Simulation summary

1. amorphous SiO2 with 4.1 OH per 100 Å² of surface, reaction O-H* + HfCp2Cl2 → O-Hf(C5H5)2Cl* + HCl (HfCp2Cl2 = dichlorobis(cyclopentadienyl)hafnium) at a full inhibitor layer of bis(dimethylamino)dimethylsilane (bound by SiMe2(NMe2)2 + H* → SiC4H12N* + C2H7N; 2.1 per nm²), less one molecule per cell,, 1.45 nm² surface unit cell: rev-vdW-DF2//r2SCAN+rVV10 (remark: not checked against measurements; one patch of a glass that a learned potential made; the reference layer relaxed to a lower form; the slab has a lower form) transition-state energy relative to the separated reactants 0.46 eV, activation energy E_a referenced to the adsorbed state 1.26 eV, transition-state energy difference between the inhibited and uninhibited surfaces (inhibited − uninhibited, each at its best site) 0.75 eV, energy of the adsorbed products relative to the separated reactants 0.01 eV, overall energy change of reaction from isolated reactants to isolated products 0.15 eV
2. amorphous In-Ga-Zn oxide (In:Ga:Zn = 10:1:1), O atom (bonded to 3 In; 2.93 Å from the defect) at interstitial H (charge -1; as a hydroxyl; nearest metals In at 2.6 Å, Zn at 2.6 Å, In at 2.7 Å, In at 2.8 Å and Zn at 2.9 Å): r²SCAN (remark: such values missed their lab check; a learned potential made the glass; it may ionize in a larger cell; metals trap two of the electrons, and in HSE06 such forms are almost never as stable as charge +1; the sign means little, as η is near 1) ¹⁷O NMR quadrupolar coupling parameter C_Q 3.18 MHz, η (EFG) 0.91
3. elementary step *HCl → *Cl + *H on the Si-terminated (111) surface of NiSi2: harmonic transition-state theory on r2SCAN+rVV10//rev-vdW-DF2 (remark: the same calculation in rev-vdW-DF2 missed its lab check on barriers) log₁₀ of the forward rate constant k_f (s⁻¹) at 200 °C 9.7, log₁₀ of the forward rate constant k_f (s⁻¹) at 300 °C 10.0, log₁₀ of the forward rate constant k_f (s⁻¹) at 400 °C 10.3, log10 k_b (s⁻¹ per site, unit coverages) at 300 °C -2.6, log10 γ at 300 °C, γ = reaction probability per gas-surface collision -2.2
4. clean ruthenium (0001) surface, reaction C2F3O2* → CF3* + CO2 at a full inhibitor layer of CF3COOH (bound by CF3COOH → C2O2F3* + ½ H2; 6.3 per nm²), 1.57 nm² surface unit cell: optB88-vdW//r2SCAN+rVV10 (remark: r2SCAN+rVV10 missed its lab check on layers' densities and losses; other bonds change too) activation energy barrier 2.12 eV, energy of reaction to the separated products -0.04 eV
5. clean monoclinic ZrO2(-111) surface, surface O atom (bonded to H and 2 Zr; 0.1 Å above the adsorbate-free surface's top heavy atom) beside reacted acetylacetone (enol) (split into C5H7O2 (on Zr) and H (on O)), surface coverage 0.75 nm⁻²: r2SCAN on r2SCAN+rVV10 geometries (remark: other products may be lower) ground-state Bader charge of O -1.32 e, QTAIM charge of O in the presence of the core hole, including the hole's charge -0.81 e
6. wurtzite GaN in P63mc, Zn on Ga's site, charge -1: HSE06 interatomic separation r(Zn-N) for the 3 N atoms closest to Zn 2.02 angstrom, Zn–N bond-stretching force constant (3 nearest N neighbours) 5.4 eV/Å², d(Zn–N) for the 4th nearest N atom 2.03 angstrom, Zn–N stretching force constant for the 4th nearest N atom 4.9 eV/Å²
7. vacancy-compensated ZrO2:La (space group P42/nmc, 12.5 at.% La on a cation basis, 3.12% of O sites empty, dopants successively filling neighboring cation planes ⊥ b of the polar phase), Zr28La4O62 supercell, zero stress: HSE06 on r2SCAN+rVV10 geometries (remark: not checked against measurements; the tetragonal cell is distorted, and is tetragonal only on average) calculated bandgap (counting any defect levels) 5.33 eV
8. gas-phase ligand exchange Al(CH3CH(CH3)O)(CH3)2 + SiH2Cl2 → Al(CH3CH(CH3)O)(CH3)Cl + SiH2ClCH3: PW6B95-D3(BJ)//ωB97X-D3(BJ) (remark: not checked against measurements) activation enthalpy at 298 K relative to the separated reactants on the singlet surface 55.5 kJ mol⁻¹
9. gaseous HCl, name: hydrogen chloride: binary-encounter-Bethe (BEB) theory on Hartree-Fock orbitals with an ωB97M-V threshold (remark: not checked against measurements) total cross section for ionization by electron impact at 15 eV 0.412 Å², total cross section for ionization by electron impact at 20 eV 1.33 Å², total cross section for ionization by electron impact at 30 eV 2.57 Å², total cross section for ionization by electron impact at 50 eV 3.56 Å², total cross section for ionization by electron impact at 70 eV 3.73 Å², total cross section for ionization by electron impact at 100 eV 3.58 Å²
10. layer of N* adatoms on Si-terminated TiSi(210) (axis convention b < c < a), 0.97 nm² surface supercell: rev-vdW-DF2 eΦ at an adsorbate coverage of 8.2 per nm² 5.65 eV, mean Bader charge per adsorbate at 8.2 per nm² -1.71 e
11. tetragonal niobium trialuminide in #139, Al randomly substituted for Nb, tetragonal D022, Nb-site defect fraction 12%, equivalent to 3.1 in every 100 lattice sites: GGA-PBEsol typical Nb–Nb nearest-neighbor distance 3.81 angstrom, typical separation of Nb from its nearest Al neighbour 2.71 angstrom, typical Al–Al nearest-neighbor distance 2.71 angstrom
12. amorphous phase of In-Ga-Zn-O with 3:1:2 cation stoichiometry, O atom (bonded to 2 In and 2 Zn at 1.96 to 2.21 Å), no defects, quench #1: r2SCAN with semicore states (remark: such values missed their lab check; a learned potential made the glass; the sign means little, as η is near 1) ¹⁷O NMR quadrupolar coupling parameter C_Q 2.28 MHz
13. an isolated pair of neutral Rh and Ba atoms, lowest electronic state found, head-on collision, by centre-of-mass energy: scalar-relativistic LDA (remark: not checked against measurements) r_min at 1 eV 1.732 angstrom, r_min at 3 eV 1.689 angstrom, r_min at 10 eV 1.583 angstrom, r_min at 30 eV 1.421 angstrom, r_min at 100 eV 1.194 angstrom, r_min at 300 eV 0.971 angstrom
14. rhombohedral indium gallium zinc oxide in #160, Sc_Zn, ordered cell, q = +1, no phonon-electron scattering, n_def = 1e20 cm⁻³, isotropic average: HSE06 (partly with r2SCAN force constants) + T-matrix and Boltzmann transport (remark: the same calculation in r2SCAN missed its lab check on dopants that give free carriers; the defect's scattering is probably a little low; the real, disordered material conducts heat much less well) lattice thermal conductivity κ_L at 200 K 41.7 W/m-K, lattice thermal conductivity κ_L at 400 K 17.2 W/m-K, lattice thermal conductivity κ_L at 600 K 10.8 W/m-K
15. cubic nickel monoaluminide in #221, atomic site-swapping disorder, degree of long-range order η = 0.00, 1 for perfect order, 0 for a random alloy: GGA-PBEsol (remark: the lattice partly rebuilt itself on relaxing; a cell changed shape, which a film might not allow) electronic density of states at the Fermi energy, N(E_F) 0.45 states/(eV atom), energy per atom relative to the perfect crystal 0.252 eV atom⁻¹
16. elementary step SiH2Br2* + * → SiHBr2* + H* on NbSi2(10-12) with Si termination: optB88-vdW//rev-vdW-DF2 (remark: the same calculation in rev-vdW-DF2 missed its lab check; it probably has a faster way to split) E_a from the adsorbed reactant 0.02 eV, E_TS relative to the gas-phase reactant -0.89 eV
17. 2H-WSe2 (monolayer, free-standing), defect: V_Se: rev-vdW-DF2 (remark: not checked against measurements) neutral-state formation energy with the Se chemical potential set to elemental solid Se 2.68 eV, formation energy in charge state 0 with the chemical potentials at the W-rich limit 1.94 eV, formation energy in charge state 0 with the chemical potentials at the Se-rich limit 2.68 eV
18. Ti-doped InGaZnO4 (R3m, 25% of In sites substituted, 3.1×10²¹ cm⁻³), host crystal with unmixed Ga and Zn layers at its undoped r2SCAN lattice constants, regularly spaced neutral dopants, without spin-orbit effects: LAK on r2SCAN geometries (remark: not checked against measurements; dopant states pin the Fermi level, so the carrier count is an estimate) mean energy of the lowest majority-spin Ti d level in the conduction band (above the valence band edge) 2.74 eV, bottom of the lowest majority-spin Ti d level in the conduction band (above the valence band edge) 2.47 eV, top of the lowest majority-spin Ti d level in the conduction band (above the valence band edge) 2.91 eV, electron filling of the lowest-lying majority-spin titanium d level within the conduction band 85 %, share on Ti of the lowest majority-spin Ti d level in the conduction band 84 %
19. gaseous SiOCl2, name: dichlorooxosilicon: PBE0-D3(BJ)//ωB97X-D3(BJ) (remark: not checked against measurements) EA (vertical) 0.44 eV, adiabatic electron affinity (AEA) 1.91 eV, VDE (anion) 3.17 eV
20. gas-phase dissociation AlHEt⁺ → AlH⁺ + C2H5: ωB97M-V//ωB97X-D3(BJ) (remark: not checked against measurements) reaction energy for dissociation at 0 K 3.41 eV
21. SiHBr3/MoSi2(110) (tetragonal phase, Mo/Si-terminated): RPBE//rev-vdW-DF2 (remark: the same calculation in rev-vdW-DF2 missed its lab check on binding energies) harmonic-oscillator adsorption free energy at 10 Pa, 200 °C 0.39 eV, harmonic-oscillator adsorption free energy at 10 Pa, 300 °C 0.65 eV, harmonic-oscillator adsorption free energy at 10 Pa, 400 °C 0.91 eV
22. protolytic elimination of CH3CHCH2 from Rh(CH2CHCH2)3 + N2H4 to form Rh(CH2CHCH2)2(NH2NH) in the gas phase: r2SCAN-D4//ωB97X-D3(BJ) (remark: the same calculation in ωB97M-V missed its lab check on activation energies) activation enthalpy at 298 K relative to the separated reactants on the singlet surface 34.4 kJ mol⁻¹
23. amorphous phase of In-Ga-Zn-O with 1:1:2 cation stoichiometry, In atom (bonded to 6 O; 3.34 Å from the defect) at interstitial H (charge -1; as H on metal; nearest metals Ga at 1.6 Å, Zn at 1.9 Å, Zn at 2.3 Å, In at 3.0 Å and Zn at 3.2 Å): r²SCAN (remark: such values missed their lab check, which had only other elements; a learned potential made the glass; usually not the lowest form at this charge; includes a lasting rearrangement of the glass) ¹¹⁵In nuclear quadrupole coupling constant (C_Q) -250 MHz, η (EFG) 0.51
24. a parallel bilayer of CdBr2 on InSe in AbbA BcA stacking, sites lettered from the bottom, anions in capitals, strained to a common lattice: HSE06 on r2SCAN+rVV10 geometries (remark: not checked against measurements) calculated bandgap 2.37 eV
25. Si(111) with every top Si atom bearing a single H, etch step (*Si)GeI3 + HF(g) → *SiH + GeI3F(g) (HF breaking the last Ge-Si back bond), surface unit cell of 1.15 nm²: HSE06-D3(BJ)//r2SCAN+rVV10 (remark: not checked against measurements) adsorption energy E_ads prior to reaction, with negative values for exothermic adsorption -0.23 eV, ΔE_r from isolated reactants to desorbed products 0.78 eV, energy of reaction from the isolated reactants to the adsorbed products, without desorption 0.24 eV, desorption energy of the volatile product 0.53 eV
26. Si-doped Pbcn Hf0.5Zr0.5O2 (3.12 cat.% Si), fully relaxed, single Zr16Hf15SiO64 SQS: GGA-PBEsol (remark: not checked against measurements) minimum pseudocubic lattice parameter 4.930 angstrom, intermediate-length cell edge in the pseudocubic setting 5.169 angstrom, longest pseudocubic axis 5.652 angstrom
27. bare r-SnO2(110) (r = rutile), reaction Sn* + HCOOH(g) → Sn(HCOO)* + H* (on O) at a top Sn atom (originally bonded to 5 O), surface unit cell of 1.29 nm²: rev-vdW-DF2//r2SCAN+rVV10 (remark: not checked against measurements; sensitive to the slab's thickness) reaction energy of the ligand's uptake -2.56 eV
28. gas-phase reaction Al(iBu)3 + H2O → Al(iBu)2(OH) + isobutane: r2SCAN-D4//PBE0-D3(BJ) (remark: not checked against measurements) ΔH_rxn at 298 K -149.1 kJ mol⁻¹
29. PH3 on Si0.5Ge0.5(100) whose Si–Ge dimers carry OH on Si and H on Ge, alternating sides along the row, molecularly adsorbed at 0.82 per nm²: rev-vdW-DF2//r2SCAN+rVV10 (remark: not checked against measurements; one random arrangement of the alloy) E_slab+ads − E_slab − E_ads,free -0.32 eV
30. Si-C cleavage by F⁻(aq) in Si(OH)3-CH2SiH3 (cluster model for SiC or SiCO), no further explicit waters, etchant at 1 mol/L, associative path: PBE0-D3(BJ)/SMD//B3LYP-D4 (remark: this method missed its lab check; with so few waters the separated reactants lie too high, so the etchant seems too reactive) ΔG(separated reactants → reactant complex) at 25 °C -38.8 kJ mol⁻¹, Gibbs energy of activation Δ‡G for TS1 measured from the isolated reactants (formation of the Si-F bond, 25 °C) -6.7 kJ mol⁻¹, ΔG of the adduct intermediate with respect to the separate reactants at 25 °C -27.0 kJ mol⁻¹, Gibbs free energy of TS2 (Si–C bond cleavage with H transfer) relative to the separated reactants at 25 °C 50.5 kJ mol⁻¹, relative free energy of the product complex (PC) at 25 °C, with the sum of the isolated reactants set to zero -101.3 kJ mol⁻¹
31. hydroxylated α-Al2O3(0001), with 15.3 bridging OH per nm², reaction O-H* + O-Co(C5H5)* → (O)2Co* + CpH (later ligand exchange; following O-H* + CoCp2 → O-Co(C5H5)* + CpH; the grafted Co is bonded to one O and two OH of the surface), 1.37 nm² cell: HSE06-D3(BJ)//r2SCAN+rVV10 (remark: not checked against measurements; its electronic state is in doubt; the initial surface has a lower form; the reference surface isn't in its lowest form; the surface rearranged as it relaxed) reaction energy ΔE_r to the isolated products 2.10 eV, reaction energy to separated products at the most favourable site found 1.49 eV, energy of reaction to the adsorbed products (desorption not included) 0.73 eV
32. splitting of the Ge–H bond in GeH(GeH3)2–H (a cluster mimicking Ge) by molecular water under aqueous conditions, 3 additional explicit water molecules, pure water, direct pathway without an adduct: LC-ωPBE-D3(BJ)/SMD//B3LYP-D4 (remark: this method missed its lab check; ωB97M-V's barriers for Ge and SiGe are far above those from measured etch rates) Gibbs energy of activation at 25 °C taken as the largest increase from the reactants or any preceding minimum 189.4 kJ mol⁻¹, common logarithm of the transition-state theory (TST) rate per bond per second in pure water at 25 °C -20.4